First-principles data

We ran r²SCAN on Sb2 Sc1 Zr3 (I4mm) and found that its width of hyperbolic range is 0.00 eV and its mean interband ε2 from 800 to 2500 nm is 30.
We ran r²SCAN on Mg3 Sr1 (R$\bar{3}$m) and found that its width of hyperbolic range is 0.00 eV and its mean interband ε2 from 800 to 2500 nm is 37.
When Au3 Zn5 (C2/m) is calculated with r²SCAN, the width of hyperbolic range is 0.00 eV and the mean interband ε2 from 800 to 2500 nm is 62.
We ran r²SCAN on Sc3Mo (Pnma) and found that its width of hyperbolic range is 0.00 eV and its mean interband ε2 from 800 to 2500 nm is 44.
We ran r²SCAN on B6 Sc2 Ti1 (P6/mmm) and found that its width of hyperbolic range is 0.00 eV and its mean interband ε2 from 800 to 2500 nm is 8.2.
When Ag4 In3 Sc2 (P$\bar{3}$m1) is calculated with r²SCAN, the width of hyperbolic range is 0.00 eV and the mean interband ε2 from 800 to 2500 nm is 43.
When Al1 Ce1 Pt1 (Pnma) is calculated with r²SCAN, the width of hyperbolic range is 0.00 eV and the mean interband ε2 from 800 to 2500 nm is 44.
We ran r²SCAN on La1 Pd2 Sc1 (P4/mmm) and found that its width of hyperbolic range is 0.00 eV and its mean interband ε2 from 800 to 2500 nm is 22.
We ran r²SCAN+rVV10 on Ge1 La4 Sb1 Te2 (P2/m) and found that its width of hyperbolic range is 0.00 eV and its mean interband ε2 from 800 to 2500 nm is 3.3.
We ran r²SCAN on Al2 Pd2 Sc1 Zn1 (P$\bar{3}$m1) and found that its width of hyperbolic range is 0.00 eV and its mean interband ε2 from 800 to 2500 nm is 35.
When Ca1 Co1 La2 Mg1 (P4/mmm) is calculated with r²SCAN, the width of hyperbolic range is 0.00 eV and the mean interband ε2 from 800 to 2500 nm is 36.
When Ca2 Pt4 Sc1 Si3 (P$\bar{4}$m2) is calculated with r²SCAN, the width of hyperbolic range is 0.00 eV and the mean interband ε2 from 800 to 2500 nm is 38.
When Ag1 P1 Ru1 Sr1 (P4/nmm) is calculated with r²SCAN, the width of hyperbolic range is 0.00 eV and the mean interband ε2 from 800 to 2500 nm is 20.
When Ge2 Ho2 In1 (P4/mbm) is calculated with r²SCAN, the width of hyperbolic range is 0.00 eV and the mean interband ε2 from 800 to 2500 nm is 29.
When Pt2 Sr2 Zn3 (C2/m) is calculated with r²SCAN, the width of hyperbolic range is 0.00 eV and the mean interband ε2 from 800 to 2500 nm is 40.
When La1 Mg4 Pt2 Sr1 (Amm2) is calculated with r²SCAN, the width of hyperbolic range is 0.00 eV and the mean interband ε2 from 800 to 2500 nm is 39.
We ran r²SCAN on Al2 Ni9 W1 (P4/mmm) and found that its width of hyperbolic range is 0.00 eV and its mean interband ε2 from 800 to 2500 nm is 56.
We ran r²SCAN on Ag2 Ca3 Pt1 (Cmmm) and found that its width of hyperbolic range is 0.00 eV and its mean interband ε2 from 800 to 2500 nm is 15.
When RhAuBi2 (P-3m1) is calculated with r²SCAN, the width of hyperbolic range is 0.00 eV and the mean interband ε2 from 800 to 2500 nm is 36.
We ran r²SCAN on Ag1 Fe2 Ti3 (P4/mmm) and found that its width of hyperbolic range is 0.00 eV and its mean interband ε2 from 800 to 2500 nm is 39.
We ran r²SCAN on Cu8 In3 Sc1 (R3m) and found that its width of hyperbolic range is 0.00 eV and its mean interband ε2 from 800 to 2500 nm is 63.
When Mg2 Ni2 Sn1 (C2/c) is calculated with r²SCAN, the width of hyperbolic range is 0.00 eV and the mean interband ε2 from 800 to 2500 nm is 37.
We ran r²SCAN on Y5MgGa4 (P4/mmm) and found that its width of hyperbolic range is 0.00 eV and its mean interband ε2 from 800 to 2500 nm is 31.
When Sr3CaRh (C2221) is calculated with r²SCAN+rVV10, the width of hyperbolic range is 0.00 eV and the mean interband ε2 from 800 to 2500 nm is 29.